Simulation summary

Ir$_2$Rh$_7$(11$\bar{2}$0) [P$\bar{3}$1m, trigonal] (d$_{slab}$ = 7.0 Å) was studied in r2SCAN meta-GGA (remark: doubtful), where its electronic density of states near the Fermi level (within about 0.2 eV) equals 1.446 states/eV per atom.
The point defect $\mathrm{Pt_{Ni}}$ (site 1 of 3) in Co$_4$Ni$_3$Cu$_3$ [P3m1, trigonal] (x_Pt = 16.7%) was studied in DFT (PBEsol), where its a-axis length equals 2.506 Å, its cell length c equals 20.31 Å, its mean distance between the dopant and its 12 nearest neighbours equals 2.586 Å and its volumetric strain based on volume per atom equals 3.418 %.
AlB$_2$AsPSb [Cm, monoclinic] was studied in r2SCAN meta-GGA, where its computed band-gap energy equals 0.57 eV.
YV$_2$Al$_4$(101) [I4/mmm, tetragonal] (d$_{slab}$ = 8.2 Å) was studied in r2SCAN meta-GGA, where its E$_{vac}$ − E$_F$ equals 4.58 eV.
V$_8$Cr [I4/mmm, tetragonal] was studied in DFT (PBEsol), where its mean atomic volume equals 12.7 Å3/atom.
Within r2SCAN+D3(BJ), the point defect $\mathrm{I_{i}}^{0}$ in VCl$_2$I [Amm2, orthorhombic] (32 atoms/cell) is found to have an electronic density of states near the Fermi level (within about 0.4 eV) of 0.409 states/eV per atom, a spin polarization P close to the Fermi level of 93.64 %, a total spin magnetic moment of the cell of 15 μ_B and a maximum spin magnetic moment on a single atom of 1.909 μ_B.
When bulk CdSiP2 (I-42d) is measured, the smallest direct gap is 2.71 eV (300 K, reflectance spectra). Within HISS+SOC, chalcopyrite cadmium silicon diphosphide(110) (d$_{slab}$ = 10.0 Å) is found to have a computed lowest direct band-gap energy E$_{dir}$ of 2.046 eV.
Within DFT (PBEsol), the point defect $\mathrm{P_{Sb}}$ in FrMnSb [P4/nmm, tetragonal] (sublattice concentration 1/8) is found to have a total spin magnetic moment of the cell of 0.000 μ_B and a maximum spin magnetic moment on a single atom of 3.822 μ_B.
A neutral Sn-on-Fe antisite in MgFeSn2O6 [R3] (40-atom cell) was studied in DFT (PBEsol), where its electronic density of states near the Fermi level (within about 0.4 eV) equals 0.276 states/eV per atom, its spin polarization P close to the Fermi level equals -94.50 %, its total spin magnetic moment of the cell equals 12 μ_B and its maximum spin magnetic moment on a single atom equals 3.431 μ_B.
Within DFT (PBEsol), the point defect $\mathrm{Vac_{Cd}}^{0}$ (site 5 of 5) in Cd$_5$ZnSe$_4$Te$_2$ [Cm, monoclinic] (36-atom host supercell, chemical potentials taken from the elemental phases) is found to have an E$_{form}$ of 2.79 eV.
Within HSE06 hybrid DFT, Sn substituting for Mg in Mg3RhPd2Ga3 [P-62m] (1 in 9) is found to have an electronic density of states near the Fermi level (within about 0.4 eV) of 0.298 states/eV per atom.
Ba$_2$CaUO$_6$(010) [P2$_1$/c, monoclinic] (d$_{slab}$ = 6.1 Å) was studied in DFT-LDA, where its computed band-gap energy equals 1.40 eV.
The point defect $\mathrm{In_{Al}}$ in lutetium orthoaluminate [Imma, orthorhombic] (sublattice concentration 1/8) was studied in HSE06 hybrid DFT, where its computed widest gap in the density of states around E$_F$ equals 6.033 eV and its computed HOMO-LUMO energy gap ΔE$_{HL}$ equals 6.033 eV.
AuCu(10$\bar{1}$0) [R$\bar{3}$m, rhombohedral] (d$_{slab}$ = 12.2 Å) was studied in r2SCAN+SOC, where its electronic density of states near the Fermi level (within about 0.2 eV) equals 0.298 states/eV per atom.
Y$_6$C$_3$BrCl$_5$ [Cm, monoclinic] was studied in HSE06+D3, where its computed band-gap energy equals 1.69 eV.
Within rMS-RPBEl, AuSn$_2$Bi(11$\bar{2}$0) [R$\bar{3}$m, rhombohedral] (d$_{slab}$ = 4.2 Å) is found to have an E$_{vac}$ − E$_F$ of 4.27 eV.
MoW$_5$Si$_2$ [P$\bar{4}$m2, tetragonal] was studied in PET-OMat-S (machine-learned potential), where its Hill-averaged shear modulus G$_H$ equals 147.3 GPa, its Hill Young's modulus E$_H$ equals 374.9 GPa, its ω$_{max}$(Γ) of the simulation cell equals 315.9 cm^-1, its energy of mixing ΔE$_{mix}$ (reference states: Mo$_3$Si and W$_3$Si, both in space group Pm$\bar{3}$n) equals -0.064 meV per atom, its ν (Hill average) equals 0.272 and its polycrystalline longitudinal sound velocity equals 5.652 km/s.
Within r2SCAN+rVV10, Ge$_4$SSe$_3$ [Pc, monoclinic] is found to have an a-axis length of 5.885 Å, a lattice parameter b of 10.86 Å and a cell length c of 5.882 Å.
trinickel nitride(11$\bar{2}$0) [P6$_3$22, hexagonal] (d$_{slab}$ = 9.1 Å) was studied in r2SCAN meta-GGA, where its electronic density of states near the Fermi level (within about 0.2 eV) equals 0.663 states/eV per atom.
Within r2SCAN meta-GGA, a (10$\bar{1}$0)-oriented slab of CrRh$_2$ (thickness ≈ 12 Å, Pd substituted for the outermost Rh) (remark: doubtful) is found to have an E$_{vac}$ − E$_F$ of 4.75 eV.
Within HSE06 hybrid DFT, CaYSe$_2$F(100) [P4/nmm, tetragonal] (d$_{slab}$ = 4.0 Å) (remark: doubtful: it includes the strain energy of another functional's geometry) is found to have a surface formation energy of 0.45 J m-2.
The point defect $\mathrm{Se_{S}}^{0}$ (site 2 of 3) in Ta$_2$W$_2$S$_3$Se$_5$ [P3m1, trigonal] (36-atom host supercell, chemical potentials taken from the elemental phases) was studied in r2SCAN meta-GGA (remark: doubtful: it includes the strain energy of another functional's geometry), where its E$_{form}$ equals 0.39 eV.
Within DFT (PBEsol), a (001)-oriented slab of Mg$_3$PdIn (thickness t ≈ 9 Å (ordered-cell indices), Al substitution at the outermost In sites) is found to have a mean NN distance of 2.620 Å, a thickness between the outermost atoms of 6.666 Å and a nearest-neighbour distance from a substitution site to the rest of the slab of 2.503 Å.
Within r2SCAN+SOC, Y$_2$RhPd(110) [Fm$\bar{3}$m, cubic] (d$_{slab}$ = 7.3 Å) (remark: doubtful: it includes the strain energy of another functional's geometry) is found to have a surface formation energy of 1.25 J m-2.